DFT results

PtGeAs in Pbca by r²SCAN+rVV10 → net magnetization 0.00 Bohr magnetons per atom
LaTeCl in P4/nmm by r²SCAN+rVV10 → net magnetization 0.00 Bohr magnetons per atom
Tc4NiC2 in C2/m by DFT (r2SCAN) (remark: the magnetic order is undecided) → net magnetization 0.00 Bohr magnetons per atom
Pd-In-Al compound Pd₂InAl in P2₁ by DFT (r2SCAN) → net magnetization 0.00 Bohr magnetons per atom